VASP (PBEsol with hybrid band edges) gives GaAs alloyed with 10% GaP, C-doped to 10^20.1 cm⁻³ and grown at 1000 °C with an anion share of 0.6 a base-10 logarithm of the hole concentration per cm³ of 18.70 and a solute supersaturation Δμ of 1.58 eV. Our DFT code (r2SCAN) predicts that GaSe doped to 10^19 atoms/cm³ with cadmium and to 10^16 atoms/cm³ with oxygen (grown at 900 °C, anion share 1) has a base-10 logarithm of the hole concentration per cm³ of 18.30, a thermal ionisation energy of the acceptor of 0.124 eV, a log₁₀ of the solute saturation concentration in cm⁻³ of 18.03 and a solute supersaturation Δμ of 0.390 eV.